Sr-Ni-Al compound SrNi$_7$Al$_8$ [P4/mmm] by DFT (r2SCAN) → total magnetic moment per atom 0.00 μ_B/atom
zinc gallium nitride (ZnGa$_{17}$N$_{18}$) [Cm] by DFT (r2SCAN) (remark: the magnetic order is undecided) → total magnetic moment per atom 0.00 μ_B/atom